| formula | space group | system | method | remark | result |
|---|---|---|---|---|---|
| Li2SiO3 | Cmc21 | (110) surface, 4.7 Å film | r2SCAN | - | surface energy 1.09 J m-2 |
| Au4Ag4Sn | I4/mmm | - | PBEsol | - | lowest zone-centre optic mode frequency (negative when imaginary) 53.48 1/cm |
| ZrAg4(110) slab | I4/m | 4.6 Å slab | v2-sregTM | - | calculated E_g 0.00 eV |
| Au3Cu | Pm-3m | Be substituting for Au, 1 in 24 | r2SCAN | - | length of lattice vector a 3.994 angstrom; average distance from the dopant site to its 12 nearest neighbors 2.749 angstrom; ΔV/V (per-atom volumes) -1.378 % |
| BaNiCu2 | R-3m | zinc dopant on a copper site, sublattice concentration 1/16 | PBEsol | - | ΔE_sub -0.35 eV |
| Cd3Se2Te | Cc | (010) surface, 11.4 Å film | mTASK | - | calculated E_g 2.47 eV |
| Al2NP | Pmn2_1 | neutral oxygen at an interstitial site, 32-atom cell, chemical potentials of the pure elements | SevenNet-l3i5 (machine-learned potential) | - | formation energy -2.62 eV |
| MgIn2(10-10) slab | P-62m | 9.7 Å slab | r2SCAN | doubtful | average DOS within approximately ±0.2 eV of the Fermi level 0.515 states/eV per atom |
| UAsSb | P4/nmm | neutral U vacancy, 24-atom cell | r2SCAN | - | average DOS within approximately ±0.4 eV of the Fermi level 0.909 states/eV per atom; spin polarization near E_F 15.21 %; largest local spin magnetic moment μ_spin 2.056 μB |
| FeRuAg2O8 | I-4 | - | r2SCAN | doubtful | mean nearest-neighbour (NN) distance of ruthenium for a coordination number of 4 1.728 angstrom |
| AuSnSb | F-43m | bismuth dopant on an antimony site, sublattice concentration 1/8 | PBEsol | - | average DOS within approximately ±0.4 eV of the Fermi level 0.380 states/eV per atom |
| In3Ga3SeTe5 | Cm | Pb substituting for Ga (site 2 of 3), 1 in 9 | r2SCAN+rVV10 | doubtful: it includes the strain energy of another functional's geometry | ΔE_sub 1.17 eV |
| TiRh2 | - | (010) thin film, ~12 Å thick, outermost Ti replaced by Ta | HSE03 | - | electron work function 4.89 eV |
| ScCo2ZnGe2 | P-3m1 | (11-20) surface, 7.9 Å film | HSE06 | - | average DOS within approximately ±0.2 eV of the Fermi level 0.441 states/eV per atom |
| Pt2PdSi4 | R-3m | gold dopant on a platinum site, sublattice concentration 1/8 | PBEsol | - | average DOS within approximately ±0.4 eV of the Fermi level 0.316 states/eV per atom |
| Ni3Al (trinickel aluminide) | Pmmn | (100)-oriented surface, 8.1 Å slab | r2SCAN+rVV10 | - | surface energy 2.38 J m-2 |